Simulation summary

We ran r2SCAN molecular dynamics on one impact of a neutral 25 eV Xe atom on clean W(110) (impact along the surface normal, target point offset 0.1 Å from the highest W, initial lateral distances 0.10 Å to top W and 1.48 Å to subsurface W (2.1 Å deep), substrate temperature 0 K, depths referenced to the highest host atom, positive inward) (remark: one trajectory, not a mean) and found that its lattice kinetic energy of the slab at time 76.6 fs is 13.60 eV, its lattice kinetic energy of the slab at time 111.5 fs is 9.63 eV, its lattice kinetic energy of the slab at time 147.4 fs is 6.85 eV, its lattice kinetic energy of the slab at time 183.4 fs is 5.25 eV, its lattice kinetic energy of the slab at time 225.4 fs is 8.62 eV and its lattice kinetic energy of the slab at time 393.4 fs is 6.51 eV. We ran r2SCAN molecular dynamics on one impact of a neutral 25 eV Xe atom on initially clean Si(100)-p(2×2) buckled-dimer surface with Cl at a coverage of 10.2 × 10¹⁴ cm⁻² (at normal incidence onto a 0 K slab, aimed 0.1 Å from the highest Si, flight line 1.85 Å from Cl (1.0 Å above the top) and 0.10 Å from Si (at the top), depth below the top host atom, heights above it negative) (remark: one trajectory, not a mean) and found that its lattice kinetic energy of the slab at time 531.8 fs is 6.80 eV and its lattice kinetic energy of the slab at time 573.8 fs is 7.27 eV. When one impact of a neutral 15 eV Ar atom on rearranged configuration of F- and NH-bearing amorphous Si₃N₄ (perpendicular incidence, path 1.77 Å from H lying 0.7 Å above the top and 1.30 Å from N lying at the top itself, slab temperature 0 K, depths referenced to the highest host atom, positive downward) is calculated with r2SCAN molecular dynamics (remark: one trajectory, not a mean; a learned potential made the glass), the lattice kinetic energy of the slab at time 236.8 fs is 4.58 eV. We ran r2SCAN molecular dynamics on one impact of a neutral 50 eV Ar atom on surface-fluorinated monoclinic HfO₂(-111) (F areal density 18.3 nm⁻²) (at normal incidence onto a 0 K slab, aimed 0.1 Å from the highest Hf, flight line 0.54 Å from F (1.8 Å above the top) and 0.10 Å from Hf (at the top), depth below the top host atom, heights above it negative) (remark: the total energy wasn't well conserved; one trajectory, not a mean) and found that its lattice kinetic energy of the slab at time 27.5 fs is 22.12 eV, its lattice kinetic energy of the slab at time 38.2 fs is 29.22 eV, its lattice kinetic energy of the slab at time 70.2 fs is 21.25 eV, its lattice kinetic energy of the slab at time 100.7 fs is 18.89 eV, its lattice kinetic energy of the slab at time 121.2 fs is 11.66 eV and its lattice kinetic energy of the slab at time 152 fs is 11.76 eV.